First-principles data

Compound	System	Method	Remark	Result
gaseous InMe(NHtBu)⁺	singlet, cation of: (tert-butylamido)(methyl)indium	ωB97X-D3(BJ)	-	zero-point vibrational energy 4.748 eV
gaseous BCl2(OH)	name: dichloro(hydroxy)borane	ωB97X-D3(BJ)	-	zero-point vibrational energy 0.593 eV; min. harmonic vib. freq. 267 cm^-1; maximum harmonic vibrational wavenumber 3875 cm^-1
gaseous Si(SiCl3)Cl2⁺	singlet, cation of: dichloro(trichlorosilyl)silicon	ωB97X-D3(BJ)	-	zero-point vibrational energy 0.298 eV; min. harmonic vib. freq. 7 cm^-1; maximum harmonic vibrational wavenumber 728 cm^-1
gaseous HfCl3(NH3)⁻	singlet, anion of: amminetrichlorohafnium	ωB97X-D3(BJ)	-	zero-point vibrational energy 1.107 eV; min. harmonic vib. freq. 51 cm^-1; maximum harmonic vibrational wavenumber 3644 cm^-1
gaseous Hthd⁻	doublet, anion of: 2,2,6,6-tetramethyl-3,5-heptanedione (enol)	ωB97X-D3(BJ)	more diffuse functions might bind the anion more; the ion is at best metastable	zero-point vibrational energy 7.881 eV
gaseous HfF(NMe2)2⁺	singlet, cation of: bis(dimethylamido)fluorohafnium	ωB97X-D3(BJ)	-	zero-point vibrational energy 4.549 eV
gaseous AlH2(CF3)⁻	doublet, anion of: dihydrido(trifluoromethyl)aluminium	ωB97X-D3(BJ)	-	zero-point vibrational energy 0.683 eV; min. harmonic vib. freq. 123 cm^-1; maximum harmonic vibrational wavenumber 1751 cm^-1
gaseous MoCl2(PMe3)	name: dichloro(trimethylphosphine)molybdenum	ωB97X-D3(BJ)	-	zero-point vibrational energy 3.203 eV
gaseous Si(NMe2)2(OEt)⁻	singlet, anion of: bis(dimethylamido)(ethoxo)silicon	ωB97X-D3(BJ)	-	zero-point vibrational energy 6.381 eV
gaseous As(OH)3	name: trihydroxyarsine	ωB97X-D3(BJ)	-	zero-point vibrational energy 1.131 eV; min. harmonic vib. freq. 134 cm^-1; maximum harmonic vibrational wavenumber 3883 cm^-1
gaseous SnMe3(OiPr)	name: isopropoxotrimethyltin	ωB97X-D3(BJ)	-	zero-point vibrational energy 5.634 eV
gaseous SeH(iPr)⁺	doublet, cation of: hydrido(isopropyl)selenium	ωB97X-D3(BJ)	-	zero-point vibrational energy 2.772 eV